DFT results

| compound | symmetry | case | method | remark | highest zone-center phonon frequency [cm-1] |
|---|---|---|---|---|---|
| Sr<sub>2</sub>TiSnO<sub>6</sub> | No. 87 | at 2 GPa | DFT-PBE | without LO-TO splitting | 767 |
| Fe<sub>3</sub>In | No. 221 | - | DFT-PBE | without LO-TO splitting | 257 |
| CsCl-type LiHg | No. 221 | +1.5% uniaxial strain along [110], other dimensions held | DFT-PBEsol | without LO-TO splitting | 282 |
| WMoS4 | P-6m2 | - | optB88-vdW | without LO-TO splitting | 451 |